Simulation summary

Crystal  Space group  System  Functional  Remark  Result  measured
ordered Ta$_{0.5}$Nb$_{0.5}$S$_{2}$  P$\bar{6}$m2, No. 187  -  LAK  -  calculated band gap 0.00 eV  -
Co$_{12}$Mn$_{5}$Ca$_{2}$  R$\bar{3}$m, No. 166  -  PBE  -  lattice parameter a 8.298 Å; cell length c 12.14 Å  -
beta-gallia  C2/m, No. 12  +2.4% biaxial strain in the (001) plane, other dimensions held  PBEsol  -  strain energy per atom 12.67 meV/atom; mean in-plane stress σ$_{∥}$ (positive = tensile) 8.719 GPa  -
GeSb$_{2}$STe$_{3}$  -  2D form, -0.8% uniaxial strain along a shortest lattice vector  MACE-MPA-0 (machine-learned potential)  -  strain energy per atom 0.275 meV/atom; 2D uniaxial stress σ (positive in tension) -0.507 N/m  -
SnHf2N4  Imma  -  PBE  -  D$_{calc}$ 9.279 g/cm3; average nearest-neighbor distance 2.119 Å; lattice parameter a 6.395 Å; lattice parameter b 6.477 Å; cell length c 9.189 Å; average distance from the Hf site to its first coordination shell 2.163 Å  -
scandium tantalate  Cmmm, No. 65  -3% biaxial strain in the (100) plane, other dimensions held  PBEsol  -  strain energy per atom 39.53 meV/atom; mean in-plane stress σ$_{∥}$ (positive = tensile) -18.79 GPa  -
FeCaBaH$_{6}$  F$\bar{4}$3m, No. 216  -  SevenNet-0 (machine-learned potential)  -  Hill-averaged shear modulus G$_{H}$ 13.68 GPa; E$_{VRH}$ 36.72 GPa; single-crystal elastic constant C11 71.24 GPa; single-crystal elastic constant C12 22.56 GPa; single-crystal elastic constant C44 9.11 GPa  -
NbScBa$_{2}$O$_{6}$  Pmm2, No. 25  +1.2% biaxial strain in the (010) plane  PBEsol  -  calculated minimum direct band gap 1.450 eV  -
Al$_{3}$Sc$_{2}$B$_{3}$N$_{8}$  Pm, No. 6  at 8 GPa  PBEsol  -  calculated minimum direct band gap 2.049 eV  -
MoIrO$_{4}$  Cmmm, No. 65  -  rSCAN  not the ground state  electronic density of states at the Fermi level N(E$_{F}$) 0.196 states/eV per atom; spin polarisation of the electronic states near the Fermi level 49.02 %; largest on-site spin moment 1.234 Bohr magnetons  -
Hf$_{2}$Si$_{4}$CGe$_{5}$  P3m1, No. 156  -  PBE  -  heat of formation 0.32 eV/atom  -
InAg$_{2}$Mg  Fm$\bar{3}$m, No. 225  -4.5% uniaxial strain along [111], other dimensions held  PBE  -  stress along the uniaxial loading direction (positive for tension) -7.842 GPa  -
Sr$_{2}$BN$_{2}$Br  R$\bar{3}$m, No. 166  -  PET-OMat-S (machine-learned potential)  -  average volume per atom 22.2 Å^3/atom  -
CuIn  Pm-3m  -  r2SCAN  doubtful  mean Fermi velocity ⟨v$_{F}$⟩ 11.26 10⁵ m/s  -
CuCo  P$\bar{6}$m2, No. 187  -  PBEsol  -  average volume per atom 11.0 Å^3/atom  -
Cs2Li3VO4  Ibam  -  r2SCAN  -  largest on-site spin moment 1.740 Bohr magnetons  -
half-Heusler NiTiSi  -  -  PBEsol  -  single-crystal elastic constant C44 108.8 GPa; Poisson's ratio (Voigt–Reuss–Hill average) 0.255; longitudinal wave velocity of the polycrystalline aggregate 7.554 km s⁻¹; transverse acoustic velocity v$_{T}$ in polycrystalline form 4.335 km s⁻¹; Debye temperature from elastic constants 594.9 K  -
NiPd$_{2}$RuSi$_{8}$  Cm, No. 8  -  PET-OMat-S (machine-learned potential)  -  bulk elastic modulus 137 GPa  -
Zr5Bi3P  P63/mcm  -  PBE  -  D$_{calc}$ 9.141 g/cm3; average nearest-neighbor distance 2.851 Å; lattice parameter a 8.675 Å; cell length c 6.211 Å; average distance from the P site to its 8 nearest neighbors 2.730 Å  -
Hf$_{3}$W$_{2}$C$_{5}$  I$\bar{4}$m2, No. 119  -  PET-MAD-S 1.6 (machine-learned potential)  without LO-TO splitting  ω$_{max}$(Γ) 723 1/cm  -
CrRh$_{2}$Ba$_{3}$O$_{9}$  P6$_{3}$/mmc, No. 194  -  PBE+U  -  largest on-site spin moment 2.770 Bohr magnetons  -
wurtzite indium(III) arsenide  P6$_{3}$mc, No. 186  -  PET-MAD-S 1.6 (machine-learned potential)  -  Hill-averaged shear modulus G$_{H}$ 26.85 GPa; E$_{VRH}$ 69.51 GPa; single-crystal elastic constant C11 94.28 GPa; single-crystal elastic constant C12 41.68 GPa; single-crystal elastic constant C13 30.85 GPa; single-crystal elastic constant C33 111.7 GPa  InAs (F-43m): shear modulus = 28 GPa, Young's modulus = 74 GPa
VSSe  -  2D form, -1% biaxial strain in its plane  PBE  -  average nearest-neighbor distance 2.406 Å; vertical height h between the lowest and highest atoms 3.111 Å; shortest center-to-vertex distance in the V coordination polyhedron 2.357 Å; longest V–neighbour distance in the first coordination sphere 2.504 Å  -
ScLuF$_{6}$  P$\bar{3}$m1, No. 164  -  WC  doubtful  effective mass of electrons 6.78 m_0  -
manganese arsenide  Pnma, No. 62  -1.5% biaxial strain in the (001) plane  PET-OMat-S (machine-learned potential)  -  strain energy per atom 4.706 meV/atom; mean in-plane stress σ$_{∥}$ (positive = tensile) -3.694 GPa  -
Zr$_{2}$AuScO$_{6}$  I$\bar{4}$2m, No. 121  -  SevenNet-l3i5 (machine-learned potential)  -  heat of formation -2.56 eV/atom  -
ordered InAl$_{0.5}$Ga$_{0.5}$O$_{3}$  R3, No. 146  -  revPBE  -  harmonic average of the effective mass of holes over crystal directions 1.736 m_0  -
AlB3P4  P-43m  -  PBEsol  -  average volume per atom 13.7 Å^3/atom  -
Al$_{2}$MgS$_{2}$Se$_{2}$  I4$_{1}$md, No. 109  +2.4% biaxial strain in the (001) plane  PBEsol  -  strain energy per atom 5.038 meV/atom; mean in-plane stress σ$_{∥}$ (positive = tensile) 1.658 GPa  -
Sn$_{3}$PbBa$_{2}$O$_{9}$  P4/mmm, No. 123  -  MACE-MPA-0 (machine-learned potential)  -  Hill-averaged shear modulus G$_{H}$ 80.72 GPa; E$_{VRH}$ 202.1 GPa; single-crystal elastic constant C11 243.6 GPa; single-crystal elastic constant C12 82.25 GPa; single-crystal elastic constant C13 80.46 GPa; single-crystal elastic constant C33 249.2 GPa  -
W$_{5}$GeSi$_{2}$  Ima2, No. 46  -  PBEsol  -  lattice parameter a 4.948 Å; lattice parameter b 9.659 Å; cell length c 9.672 Å; D$_{calc}$ 15.06 g/cm3; average nearest-neighbor distance 2.515 Å; shortest center-to-vertex distance in the W coordination polyhedron 2.474 Å  -
ordered Mg$_{0.75}$Cd$_{0.25}$O  P2/m, No. 10  on the lattice of Mg3ZnO4  PBE  -  bulk elastic modulus 208 GPa  -